InTeS₂ (101̄0) [R3̄m, no. 166], d_slab = 6.5 Å by r2SCAN => work function 5.2 eV
Fe₃Co₂Ni₂ (112̄0) [R3m, no. 160], d_slab = 3.7 Å by r2SCAN => work function 4.0 eV
Hf₂CuGe (001) [P2₁/m, no. 11], d_slab = 14.0 Å by PBEsol => work function 3.5 eV
BaLa₂O₂ (101) [I4/mmm, no. 139], d_slab = 8.1 Å by HSE06 (remark: doubtful: this k-mesh is coarse for a metal) => work function 2.2 eV
lead diselenide (100) [I4/mcm, no. 140], d_slab = 6.4 Å by WC => work function 4.9 eV
La2O [P4/mmm], (110) surface, 12.8 Å film by r2SCAN+SOC => work function 2.4 eV
BaZn₂Al (112̄0) [R3̄m, no. 166], d_slab = 4.4 Å by PBEsol => work function 3.5 eV
PdAu₂Zn₂ (101̄1) [R3̄m, no. 166], d_slab = 10.8 Å by r2SCAN => work function 4.2 eV
CuSnSb (112̄0) [P3m1, no. 156], d_slab = 6.1 Å by PBEsol => work function 4.4 eV
SrScAs [P4/nmm], (100) surface, 19.1 Å film by PBEsol => work function 3.2 eV
hexagonal hafnium diboride (112̄0), d_slab = 7.8 Å by LDA => work function 4.3 eV; vs experimental value: HfB2 (P6/mmm): work function = 3.85 eV
Zr₂NiSi₂ (010) [C2/m, no. 12], d_slab = 5.8 Å by PBEsol => work function 4.1 eV
Pt₆AuCu₅ (010) [Immm, no. 71], d_slab = 10.9 Å by r2SCAN+SOC => work function 5.3 eV
In2Ga2S3Te3, P substituting for S (site 1 of 3) in a sheet, 1 in 6 by SCAN+rVV10 (remark: doubtful) => work function 5.8 eV
ZrTa2C3 [C2/c], (010) surface, 14.3 Å film by r2SCAN => work function 3.2 eV
Sc₂InN (001) [Cmcm, no. 63], d_slab = 6.7 Å by AM05 => work function 3.1 eV